Computed values

Task: estimate the RPBE//rev-vdW-DF2 result for the surface reaction SiCl₂F* → SiCl₂* + F* on the Si-terminated MnP-type RhSi(011) surface (axes b < a < c) (remark: not checked against measurements).
Answer: ΔE of reaction with adsorbates at infinite separation -0.62 eV

Q: What does PBEsol (partly with r2SCAN force constants) + T-matrix and Boltzmann transport give for a Zn-for-Ga substitution in corundum-type gallium sesquioxide (direction-averaged, q = -1, n_def = 1e20 cm⁻³, carrier-phonon scattering not included) (remark: the same calculation in r2SCAN missed its lab check on dopants that give free carriers; the defect's scattering is probably a little low)?
A: The κ_L at 200 K is 25.1 W/m-K, the κ_L at 400 K is 10.7 W/m-K and the κ_L at 600 K is 6.97 W/m-K.

Task: estimate the r2SCAN+rVV10 result for the etch step (*O)2SiF2 + CH2F2(g) → (*O)SiF3 + *OCH2F (CH2F2 breaking the Si-O back bond; once the site has reacted with 1 HF) on amorphous SiO₂ surface with a coverage of 4.1 OH/nm² (at the Si atom initially bonded to two F (1.57, 1.58 Å) and two O (1.60, 1.61 Å), 1.61 Å bond cleaved, 1.45 nm² surface cell) (remark: one patch of a glass that a learned potential made; one site of one small amorphous model; the surface is metastable, as it has a lower form; charges from the smooth valence density).
Answer: combined Bader charge at the saddle point of the atoms originally in the gas phase -0.07 e and q_Bader summed over the atoms from the gas (adsorbed product state) -0.25 e

Task: estimate the HSE06 on r2SCAN geometries result for an O atom (of a hydroxyl; neighbours Zn at 2.03 Å (which has 4 O), Zn at 2.04 Å (4 O), Zn at 2.09 Å (4 O); H at 1.003 Å; 1.0 Å from the defect) at interstitial H (charge +1; as a hydroxyl; nearest metals Zn at 2.3 Å, Zn at 2.4 Å, Zn at 2.4 Å, Zn at 2.6 Å and Zn at 2.6 Å) in amorphous In-Zn oxide (In:Zn = 1:3) (remark: such values missed their lab check; a learned potential made the glass).
Answer: NQCC C_Q for ¹⁷O -3.81 MHz and electric-field-gradient (EFG) asymmetry η 0.41

Q: What does scalar-relativistic LDA give for a single gas-phase pair of neutral C and K atoms (collision: head-on, energy: CM frame, electronic state: lowest found) (remark: not checked against measurements)?
A: The distance of closest approach r_0 at E = 1 eV is 1.610 Å, the distance of closest approach r_0 at E = 3 eV is 1.433 Å, the distance of closest approach r_0 at E = 10 eV is 1.179 Å, the distance of closest approach r_0 at E = 30 eV is 0.960 Å, the distance of closest approach r_0 at E = 100 eV is 0.735 Å and the distance of closest approach r_0 at E = 300 eV is 0.515 Å.

Q: What does HSE give for wurtzite Zn₀.₆₇Mg₀.₃₃O:Ti with 2.08% cation-site substitution and 2.08% of cation sites vacant for charge compensation (single-domain, fully relaxed Zn₃₀Mg₁₆TiO₄₈ supercell, one special quasi-random structure) (remark: the same calculation in r2SCAN+rVV10 missed its lab check)?
A: The d33 is 13.8 pm/V, the d31 is -5.8 pm/V, the d15 is -8.4 pm/V and the thin-film piezoelectric coefficient d33,f along c, substrate-clamped is 7.50 pm/V.

Q: What does a mean-field microkinetic model on optB88-vdW//rev-vdW-DF2 (worse than guessing on published processes) give for thermal ALD of Rh on Rh(111) from Rh(C2H4)2(acac), then O2 (doses: 10 Pa for 2 s then 100 Pa for 10 s, with 5 s purges, acac: acetylacetonate) (remark: this model missed its lab check; depends on steps whose barriers are unknown; the model has no sink for the precursor's carbon, so any that stays limits growth; self-limited growth)?
A: The net Rh loading per cycle at T = 200 °C is 2.6 atoms/nm², the net Rh loading per cycle at T = 300 °C is 3.4 atoms/nm² and the net Rh loading per cycle at T = 400 °C is 4.4 atoms/nm².

Q: What does r²SCAN give for L11 PtCu (space group #166) (r2SCAN-relaxed structure)?
A: The areal ballistic conductance for transport normal to the (0001) plane is 0.505 ×10¹⁵ S/m², the areal ballistic conductance for transport normal to the (101̄0) plane is 1.00 ×10¹⁵ S/m², the areal ballistic conductance for transport normal to the (112̄0) plane is 1.04 ×10¹⁵ S/m² and the areal ballistic conductance for transport normal to the (101̄1) plane is 1.01 ×10¹⁵ S/m².

Task: estimate the HISS + transition-state theory with a kT/h prefactor result for a dangling-bond center As2O≡In• near the interface between HfO₂ and an In-terminated InAs(001) substrate (0.3 Å into the InAs from interface 1, the upper cation-terminated (001) face of InAs against HfO2, total charge 0, reaction: In• + H2 → In-H + H) (remark: one path at one site in one model; the released atom ends up bonded, not free; not checked against measurements).
Answer: log10 of the zero-point-energy-corrected forward reaction frequency in Hz (s⁻¹) at 125 °C -4.2, log10 of the zero-point-energy-corrected forward reaction frequency in Hz (s⁻¹) at 400 °C 3.0, log10(k_reverse [s⁻¹]) at 125 °C, incl. ZPE 9.1 and log10(k_reverse [s⁻¹]) at 400 °C, incl. ZPE 10.9

Task: estimate the HISS result for Mo on Ga's site in wurtzite GaN (space group P63mc) (net spin 0 μB at charge +3 and 1 μB at charge +2) (remark: such values missed their lab check).
Answer: classical (Franck-Condon) emission energy for radiative electron capture at charge +3 2.36 eV, vertical excitation energy from the defect level to the CBM, initial charge state +2 3.80 eV, vertical emission energy for radiative hole capture at charge state +2 0.26 eV and vertical hole photoionization energy of the defect in charge state +3 1.69 eV

Q: What does HSE06 (partly with r2SCAN force constants) + T-matrix and Boltzmann transport give for a Sn-for-As substitution in zinc-blende gallium monoarsenide (N_defect = 1e20 cm^-3, charge state -1, free-carrier scattering omitted) (remark: the same calculation in r2SCAN missed its lab check on dopants that give free carriers; the defect's scattering is probably a little low)?
A: The LTC at room temperature with a 20 nm boundary MFP is 6.25 W/m-K, the LTC at room temperature with a 100 nm boundary MFP is 12.9 W/m-K and the LTC at room temperature with a 1000 nm boundary MFP is 23.6 W/m-K.

Q: What does r2SCAN with HSE06 band edges give for a Na-for-Cd substitution in zinc-blende cadmium monosulfide (under the most favourable growth conditions for the dopant, Δμ_Na = -1.98 eV and Δμ_Cd = -1.54 eV relative to the elemental phases) (remark: not checked against measurements)?
A: The formation energy in the +1 charge state with the Fermi level at the valence band maximum is 1.28 eV, the formation energy in the 0 charge state with the Fermi level at the valence band maximum is 1.41 eV, the formation energy in the -1 charge state with the Fermi level at the valence band maximum is 1.82 eV and the ΔH_f (E_F = E_VBM + E_g/2) is 0.77 eV.